{"compound": "Sr4HfTiZr2O12", "space_group": "P4/m", "method": "B3LYP", "remark": "doubtful: it includes the strain energy of another functional's geometry", "formation energy referenced to the P4/mcc phases of Sr2HfZrO6 and Sr2TiZrO6 [meV/atom]": 0.798}
{"compound": "CuNiSe2S2", "space_group": "P2/m", "method": "PET-OMat-S (machine-learned potential)", "G_H [GPa]": 16.01, "VRH Young's modulus [GPa]": 45.01}
{"compound": "ordered Sc0.25In0.25Al0.5N", "space_group": "P2/m", "method": "DFT-PBEsol", "remark": "doubtful", "directionally averaged hole effective mass (harmonic mean) [m₀]": 0.541}
{"compound": "TiSSe", "space_group": "R3m", "system": "ultrathin sheet, 5 layers", "method": "DFT (LDA)", "average DOS within approximately ±0.2 eV of the Fermi level [states/eV per atom]": 0.291}
{"compound": "ZrTi3Si4", "space_group": "Pm", "system": "V substituting for Ti (site 3 of 3), 16.7% V", "method": "DFT-r2SCAN", "average DOS within approximately ±0.4 eV of the Fermi level [states/eV per atom]": 0.413}
{"compound": "V3C2F", "space_group": "P-4m2", "system": "Sn_V (4-fold site), 16.7% Sn", "method": "DFT-PBE", "lattice parameter along the a axis [Å]": 2.791, "cell length c [Å]": 8.536, "mean dopant–neighbour distance over the 4 closest atoms [Å]": 2.404, "atomic volume change ΔΩ/Ω_0 [%]": 6.613}
{"compound": "beta-tin(IV) nitride", "system": "C_N (site 1 of 2), 12.5% C", "method": "DFT-PBEsol", "lattice parameter along the a axis [Å]": 8.986, "cell length c [Å]": 3.395, "mean dopant–neighbour distance over the 3 closest atoms [Å]": 2.106, "atomic volume change ΔΩ/Ω_0 [%]": 2.330}
{"compound": "Hf4CN", "space_group": "Cmmm", "method": "DFT-r2SCAN", "lattice parameter along the a axis [Å]": 7.562, "b lattice parameter [Å]": 7.578, "cell length c [Å]": 3.292}
{"compound": "iron sulfarsenide", "space_group": "P21/c", "system": "(100)-oriented surface, 5.2 Å film", "method": "DFT-PBEsol", "remark": "doubtful: it includes the strain energy of another functional's geometry", "E_surf [J m-2]": 1.6}
{"compound": "TiHfLa2O7", "space_group": "Imma", "method": "DFT-r2SCAN", "mean bond length at the Hf site for 6-fold coordination [Å]": 2.080}
{"compound": "ordered MgSn0.5Ge0.5O3", "space_group": "R3", "method": "DFT (LDA)", "theoretical largest energy gap near the Fermi level [eV]": 3.053, "theoretical energy separation between the highest filled and lowest empty states [eV]": 3.053}
{"compound": "ordered W0.75Mo0.25S0.25Te1.75", "space_group": "Pm", "system": "ultrathin sheet, 1 layer", "method": "SevenNet-0 (machine-learned potential)", "remark": "doubtful: it includes the strain energy of another functional's geometry", "E_f [eV/atom]": -0.3}
{"compound": "theta-Al2O3", "space_group": "C2/m", "system": "(001) surface, 22.0 Å film", "method": "DFT-PBE", "electron affinity (EA) [eV]": 3.8, "measured": "Al2O3 (phase not stated): electron affinity 1.35 eV"}
{"compound": "A-type yttria", "system": "(11-20)-oriented surface, 3.6 Å film", "method": "MACE-MPA-0 (machine-learned potential)", "E_surf [J m-2]": 1.1, "measured": "Y2O3 (cubic, Ia-3): mean surface energy 1.66 J/m² (surface enthalpy)"}
{"compound": "ordered InP0.5As0.5", "space_group": "P3m1", "system": "(11-20)-oriented surface, 6.3 Å film", "method": "PBE0@PBE", "E_vac − E_VBM [eV]": 6.0}
{"compound": "TaVN", "space_group": "P4/nmm", "system": "(100) surface, 7.7 Å film", "method": "DFT-PBE", "avg. NN distance r_NN [Å]": 2.069, "height difference between the highest and lowest nuclei in the film [Å]": 6.211, "shortest interatomic distance d_min [Å]": 1.953}